First-principles data

With HSE06 on r²SCAN geometries, we obtain for an O atom (bonded to 2 In, 1 Ga and 1 Zn; 3.01 Å from the defect) at an O vacancy holding two H (charge 0; as two H on metals; the missing O was bonded to 2 In, 1 Ga and 1 Zn; nearest metals Ga at 2.1 Å, In at 2.2 Å, Zn at 2.3 Å, In at 2.5 Å and Zn at 3.2 Å) in a-InGaZnO₄ (remark: such values missed their lab check; a learned potential made the glass; the sign means little, as η is near 1) a quadrupole coupling C_Q of ¹⁷O of -1.77 MHz.